DFT results

Task: estimate the DFT-LDA result for neutral As_S (site 2 of 2) in Sc4SiAsS2 (P2/m) (32-atom supercell, referenced to the pure elements) (remark: doubtful: it includes the strain energy of another functional's geometry).
Answer: formation energy 1.33 eV

Q: What does DFT (PBEsol) give for Mo_Mg in calcium titanate-type magnesium aluminum oxide (sublattice concentration 1/6)?
A: The total magnetization of the cell is 4 μ_B and the maximum local spin moment is 2.298 μ_B.

Q: What does r2SCAN-L give for ordered Sn0.75Si0.25O2 (P3) (remark: doubtful)?
A: The hole effective mass m_h* harmonically averaged over directions is 4.287 m_e.

Q: What does vdW-DF3-opt1 give for Ti_Mo (8-fold site) in Ta4W2Mo3 (P-3m1) (sublattice concentration 1/12)?
A: The mean density of states in a window of roughly ±0.4 eV centred on E_F is 0.684 states/eV per atom.

Q: What does DFT (PBEsol) give for the (110) half-Heusler TmNiSb surface (slab thickness = 4.4 Å)?
A: The mean nearest-neighbour distance is 2.528 Å, the vertical distance between the film's topmost and bottommost nuclei is 2.611 Å and the shortest interatomic distance is 2.521 Å.

Q: What does DFT (PBEsol) give for Ag5Sn (C2/m)?
A: The min. optical phonon freq. at Γ (imag. as negative) is 70.07 cm⁻¹.

Task: estimate the r2SCAN meta-GGA result for La2Sr2Zn (Fmmm).
Answer: unit-cell edge length a 5.562 Å, cell length b 5.563 Å, length of lattice vector c 26.14 Å, crystal density 4.258 g/cc, mean nearest-neighbour distance 3.485 Å and average distance d_avg from La to the 13 nearest atoms 3.751 Å

Task: estimate the r2SCAN meta-GGA result for Mg3HfNi8 (Cm).
Answer: unit-cell edge length a 8.282 Å, cell length b 4.781 Å and length of lattice vector c 8.286 Å